Calculated properties

Compound; Symmetry; Case; Functional; Remark; Lowest principal component of the activation elastic dipole tensor, transition state minus the orientation average of the ground state (positive if the crystal expands) [eV]; ΔP2 (ΔP1 ≤ ΔP2 ≤ ΔP3), principal values of the saddle-point elastic dipole minus the orientation-averaged ground-state dipole, positive = expansive [eV]; Largest eigenvalue of ΔPij = Pij(saddle) − ⟨Pij(ground state)⟩ averaged over orientations (positive for lattice expansion) [eV]
4H-SiC; P6_3mc, no. 186; interstitial Ga (Ga_i) diffusion, path: the lowest for long-range travel within one plane, charge +3; r2SCAN meta-GGA; "a rival form or path lies close; not checked against measurements"; -5.6; 0.0; 12.7
sinoite (Si2N2O); -; interstitial Cl (Cl_i) diffusion, path: the lowest for long-range travel along one line, charge -1; HSE06 hybrid DFT; not checked against measurements; -4.9; 3.0; 6.1